Bi2Ag3 (space group C2/m, No. 12), on the lattice of Ag3In2 / vdW-DF3-opt2 / N(E) within ~0.2 eV of E_F: 0.398 states/eV per atom
LiAg8 (space group P-3m1, No. 164), -2.25% uniaxial strain along [0001] / r²SCAN / N(E) within ~0.2 eV of E_F: 0.263 states/eV per atom / σ (uniaxial, tension positive): -2.792 GPa
MnLaSbO6 (space group P312, No. 149) / HISS / maximum spin magnetic moment on a single atom: 2.804 Bohr magnetons
Pb3MgS2SeTe (space group I4mm, No. 107), +1.6% uniaxial strain along [110] / HSE06 / threshold energy for strong absorption (10 per micrometer): 2.058 eV / power reflection coefficient at 589 nm: 41.10 % / 589 nm refractive index: 4.496 / optical constant k at λ = 589 nm: 0.571 / 193 nm refractive index: 1.356 / optical constant k at λ = 193 nm: 1.881
SnPd5As2 (space group Immm, No. 71) / r²SCAN / cell volume per atom: 17.0 Å³/atom
C4H12F4O2S2Sn2 (space group P-1, No. 2), at 4.5 GPa / HSE06+D3(BJ) / calculated band gap E_g: 4.94 eV
Ti5In3 (space group Cmmm) / HSE06 / cell volume per atom: 18.5 Å³/atom
Zn4Ru2Y3 (space group C2/m, No. 12) / SG4 / cell volume per atom: 18.6 Å³/atom
Pt7W (space group Fm-3m, No. 225) / EAM (force field) / lowest zone-center optical phonon frequency (negative if imaginary): 50.56 1/cm
NbV2P (space group Cmcm), -3% biaxial strain in the (001) plane, other dimensions held / PBEsol / N(E) within ~0.2 eV of E_F: 0.577 states/eV per atom / ΔE vs. the undeformed cell: 43.28 meV atom⁻¹ / average in-plane stress (σ_xx + σ_yy)/2 (tensile > 0): -17.88 GPa
RuMnSc4 (space group Pmmn, No. 59) / PBEsol / net magnetization: 0.39 μB/atom
Cd2AgCu3Si2Te8 (space group C2, No. 5) / PBEsol / calculated lowest direct band-gap energy E_dir: 0.290 eV
1T-PdSe2 (space group P-3m1), +3.6% shear strain between [0001] and [1-100] / PET-OMAD-S (machine-learned potential) (remark: doubtful: it relaxed to a cell whose proportions differ from the given one's by over 8%) / ΔE vs. the undeformed cell: 1.350 meV atom⁻¹ / shear stress τ: 0.678 GPa
Cr5Ti3 (space group Im-3m, No. 229) / PET-OMat-S (machine-learned potential) / aggregate compressional wave velocity V_P: 4.869 km/s / transverse wave speed c_T in a polycrystalline solid: 2.296 km/s / Debye temperature derived from elastic moduli: 323.0 K
CuMgO2 (space group I4mm, No. 107) / r²SCAN+D3(BJ) (remark: doubtful) / calculated band gap E_g: 0.00 eV
Y6As2SbBi3 (space group C2/m, No. 12) / PET-MAD-S 1.6 (machine-learned potential) / cell volume per atom: 28.8 Å³/atom